DFT results

Q: What does ωB97X-D3(BJ) give for gaseous YH2 (name: yttrium dihydride)?
A: The ω_harm (mode 1 of 3, numbered by increasing wavenumber) is 482 cm^-1, the ω_harm (mode 2 of 3, numbered by increasing wavenumber) is 1454 cm^-1 and the ω_harm (mode 3 of 3, numbered by increasing wavenumber) is 1516 cm^-1.

Task: estimate the r2SCAN+rVV10 result for atomic nitrogen adsorbed on the clean (111) facet of Cu (coverage 1.14 per nm²).
Answer: sum of the net atomic Bader charges over the adsorbate -0.97 e, adsorption-induced work function change 0.23 eV and absolute value of the Hirshfeld magnetic moment on the adsorbate 0.00 μ_B

Task: estimate the ωB97M-V/SMD//B3LYP-D4 result for the first TS of Si-N bond scission by the HF2⁻ ion in aqueous solution (Si(OH)3-NHSiH3 cluster model of silicon nitride) (3 further explicit waters, etchant at 1 mol/L, associative path; at this point: Si-F forms and H transfer).
Answer: bond order (Wiberg) of the Si–N linkage to the departing fragment 0.77, IAO charge on the central Si atom 1.86 e, IAO charge on the leaving N -1.19 e and Wiberg index for the partially formed Si-F bond 0.20

Q: What does DFT (r2SCAN) give for an O atom (bonded to 4 Zn; 2.96 Å from the defect) at an O vacancy (charge 0; the missing O was bonded to 2 In and 1 Zn; nearest metals In at 1.7 Å, Zn at 1.7 Å, In at 1.8 Å, Zn at 3.4 Å and Zn at 3.5 Å) in amorphous In-Zn-O with In:Zn = 1:1 (remark: not checked against measurements; a learned potential made the glass; with the core hole its sign may differ)?
A: The initial-state oxygen 1s core-electron binding energy minus its mean value in the film without defects is 0.59 eV and the O 1s binding energy shift without final-state effects, relative to the same atom in the absence of the defect is 0.21 eV.

Q: What does DFT (r2SCAN) give for a suspended (11-20)-oriented film, 1.76 nm in thickness, of ruthenium metal (P63/mmc, No. 194) (13 atomic layers, 300 K, current along [0001]) (remark: not checked against measurements; magnetic here, unlike the bulk, perhaps spuriously; functionals differ widely on its moments)?
A: The ballistic conductance per width G/W at -0.2 eV relative to the Fermi level is 24.9 G₀/nm, the ballistic conductance per width G/W at -0.1 eV relative to the Fermi level is 24.5 G₀/nm, the ballistic conductance per width G/W at +0.1 eV relative to the Fermi level is 24.6 G₀/nm and the ballistic conductance per width G/W at +0.2 eV relative to the Fermi level is 26.5 G₀/nm.

Q: What does DFT (r2SCAN) give for an In atom (bonded to 5 O; 3.52 Å from the defect) at an O vacancy holding one H (charge +1; as H on metal; the missing O was bonded to 2 In and 1 Ga; nearest metals Ga at 1.9 Å, In at 2.1 Å, In at 2.5 Å, Ga at 3.5 Å and In at 3.5 Å) in a-InGaZnO4 model prepared by cooling at 270 K/ps (remark: such values missed their lab check, which had only other elements; a learned potential made the glass; the sign means little, as η is near 1)?
A: The ¹¹⁵In NMR quadrupolar coupling parameter C_Q is 180 MHz and the EFG tensor asymmetry is 0.95.

Task: estimate the DD-PBE0 result for the O2 interstitial in amorphous In-Ga oxide with a cation ratio of In:Ga = 1:5 (at a site beside a void where it rests at charge 0 as a triplet O2 molecule, with O bonded to no metal, and O bonded to no metal, Fermi level at the conduction band minimum, against O2 gas) (remark: a learned potential made the glass; not checked against measurements, and a related check on crystals missed; without dispersion; one site in one model; includes a lasting rearrangement of the glass).
Answer: E_form, charge state -1 -0.24 eV and E_form, charge state -2 -1.28 eV

Task: estimate the RPBE at r2SCAN's lattice result for interstitial H paired with a C dopant on an O site in sapphire (aluminium oxide) (charge -1, C1 symmetry, local vibrational mode: the highest of 4, mainly a stretch of C-H).
Answer: harm. freq. 3136 cm^-1

Q: What does hybrid DFT (HSE06) give for an O vacancy in amorphous In-Ga-Zn oxide (In:Ga:Zn = 1:1:2) (162-atom sample no. 1, Fermi level at the conduction band minimum, against ½O2) (remark: a learned potential made the glass; not checked against measurements; corrected for the glass's own relaxation)?
A: The min. E_f over sites (charge state +2) is 2.39 eV.

Q: What does ωB97M-V/SMD//B3LYP-D4 give for the fourth intermediate in the aqueous cleavage of the Si-N bond of Si(NH2)3-N(SiH3)2 (a cluster model of silicon nitride) by HF with HCl (3 further explicit waters, etchant at 1 mol/L, its parts already together, associative path; at this point: adduct)?
A: The bond order (Wiberg) of the Si–N linkage to the departing fragment is 0.62, the IAO charge on the central Si atom is 1.76 e and the IAO charge on the leaving N is -1.32 e.

Task: estimate the PBE0-D3(BJ) result for gaseous CoCp(C4H6) (C4H6: butadiene).
Answer: shortest Co-C bond in the coordination sphere of the central atom 1.958 angstrom, longest Co-C bond length, centre to ligand 2.088 angstrom, intrinsic atomic orbital charge on the central Co 0.87 e and Bader partial charge on the Co centre 0.68 e

Task: estimate the RPBE//rev-vdW-DF2 result for the elementary step IrI3* → IrI2* + I* on the Si-terminated (011) surface of IrSi (axes b < a < c).
Answer: energy barrier for the surface reaction from the adsorbed initial state 0.25 eV

Q: What does r2SCAN+rVV10 give for CF2 on H-terminated 4H-SiC(0001), all top-layer Si dangling bonds capped by H (coverage 1.02 per nm², intact) (remark: at best metastable, as a reacted form is lower in r2SCAN+rVV10)?
A: The sum of the net atomic Bader charges over the adsorbate is -0.01 e and the adsorption-induced vacuum level shift is -0.05 eV.

Q: What does HSE06-D3(BJ)//r2SCAN+rVV10 give for dimethylbis(methylcyclopentadienyl)hafnium adsorbed on non-crystalline Ta2O5 with 4.7 surface OH groups per square nanometer (1.27 nm² cell) (remark: not checked against measurements; one patch of a glass that a learned potential made; the slab has a lower form)?
A: The E_ads of the molecule (negative = bound) is -1.69 eV.

Task: estimate the RPBE//r2SCAN+rVV10 result for the ligand transfer F* + SiCl2(CH3)2 → Cl* + SiFCl(CH3)2, which hands Cl to a top Al atom (originally bonded to 4 F and 2 O) on a-AlOF (1.39 nm² cell) (remark: r2SCAN+rVV10 missed its lab check on barriers; a higher saddle may lie on the way; one site of one small amorphous model; the barrier may be largely the molecule's release from another site; the starting site has a lower form).
Answer: activation energy Ea, referenced to the adsorbed state 1.62 eV, TS energy relative to separated reactants 1.74 eV, ETS − E_products(ads) 1.86 eV and overall activation energy with desorption included, taken as the largest climb from any state to a later one 1.74 eV

Task: estimate the LAK on r2SCAN geometries result for a Ga atom (bonded to 4 O; 2.51 Å from the defect) at interstitial H (charge +1; as a hydroxyl; nearest metals Ga at 2.5 Å, In at 2.6 Å, In at 2.6 Å, Zn at 2.8 Å and In at 2.9 Å) in In-Ga-Zn oxide (amorphous, 2:1:1 metal atomic ratio) (remark: such values missed their lab check; a learned potential made the glass; the sign means little, as η is near 1).
Answer: ⁷¹Ga quadrupolar coupling constant C_Q -18.3 MHz

Q: What does RPBE//rev-vdW-DF2 give for the elementary step AlH(CH3)2* → Al(CH3)2* + H* over Al/Ni-terminated NiAl(110) with 12.8 Al adatoms per nm² (0.94 nm² cell) (remark: an adsorbed state may be short-lived; the surface itself rearranges; the top lies below the separated reactants or products)?
A: The ETS − E(separately adsorbed products) is -0.11 eV.

Task: estimate the RPBE//rev-vdW-DF2 result for SiI4* dissociation to SiI3* + I* on the CoSi(100) surface exposing both Co and Si (remark: an adsorbate has partly split; further bonds break past the saddle).
Answer: energy barrier for the surface reaction from the adsorbed initial state 0.01 eV

Q: What does RPBE//rev-vdW-DF2 give for the reaction RhCl2* + H* → RhCl* + HCl* on Si-terminated MnP-type RhSi(011) (axes b < a < c) (remark: this method puts whole depositions too far uphill)?
A: The ΔE of reaction with adsorbates at infinite separation is 0.66 eV.

Q: What does LAK + Boltzmann transport with a constant mean free path give for YRuSi (Pnma, No. 62) (r2SCAN structure, axes b < a < c) (remark: the same calculation in r2SCAN missed its lab check; so anisotropic that a polycrystal's value can lie far from the mean)?
A: The low-field ordinary Hall constant at 295 K for a field applied along the a direction (positive if hole-like) is 3.98 ×10⁻¹⁰ m³/C, the ordinary low-field Hall coefficient RH for B ∥ b at 295 K (negative for electrons) is 9.80 ×10⁻¹⁰ m³/C, the weak-field ordinary Hall constant at 295 K for a c-axis field (positive if hole-like) is 6.16 ×10⁻¹⁰ m³/C and the direction-averaged initial slope dρ_H/dB of the ordinary Hall resistivity at 295 K (negative if electron-like) is 6.65 ×10⁻¹⁰ m³/C.

Q: What does r2SCAN+rVV10//rev-vdW-DF2 give for the elementary step Al(CH3)2BrCl* + TiBr3* → Ti(CH3)Br3* + Al(CH3)BrCl* on the Al-terminated (110) surface of γ-TiAl (remark: this method puts whole depositions too far uphill; the energy of spin polarization is rev-vdW-DF2's; the slab's lower magnetic state isn't used)?
A: The ΔE of reaction with adsorbates at infinite separation is -0.71 eV.

Task: estimate the DFT (r2SCAN) result for V_O–S complex near the a-SiO2/a-InGaZnO4 interface, model 2 (1.3 Å into the amorphous InGaZnO4 from interface 2) (remark: one site in one model; one charge is only metastable; the glass itself may hold the carrier; includes a wider rearrangement of the stack; its depth differs with its charge; the same calculation in HSE06 missed its lab check).
Answer: +2/+1 trap level above the valence band edge of amorphous InGaZnO4 1.94 eV

Task: estimate the ωB97M-V//r2SCAN+rVV10 result for the reaction N-H* + HfCp2Cl2 → N-Hf(C5H5)2Cl* + HCl (HfCp2Cl2 = dichlorobis(cyclopentadienyl)hafnium) at a full inhibitor layer of acetic acid (bound by AcOH + NH2* → C2H3O2* + NH3; 4.3 per nm²) on amorphous Si3N4 with surface densities of 4.3 NH2 and 4.3 NH per nm² (1.16 nm² cell) (remark: not checked against measurements; a higher saddle may lie on the way; a spectator ligand has slipped on or left its metal; its edge-sharing tetrahedra may be unusually reactive; one patch of a glass that a learned potential made; the slab has a lower form).
Answer: TS energy relative to separated reactants 2.81 eV, activation energy Ea referenced to the adsorbed state 3.89 eV and ETS(inhibited) − ETS(uninhibited), each at its best site 2.85 eV

Task: estimate the transition-state theory with Eckart tunneling on PBE0-D3(BJ)//ωB97X-D3(BJ) result for the gas-phase reaction Ru(C2H5)Cp(CO) + Si(OH)2(OSiH3)2 → RuH(OSi(OH)(OSiH3)2)(C2H5)Cp(CO) (second reactant: a molecular model of a geminal silanol; surface modeled: silica) (remark: not checked against measurements).
Answer: decadic logarithm of the reaction rate constant in cm³ per molecule per second at 100 °C in the high-pressure limit -26.0, decadic logarithm of the reaction rate constant in cm³ per molecule per second at 200 °C in the high-pressure limit -24.2, decadic logarithm of the reaction rate constant in cm³ per molecule per second at 300 °C in the high-pressure limit -23.0 and decadic logarithm of the reaction rate constant in cm³ per molecule per second at 400 °C in the high-pressure limit -22.1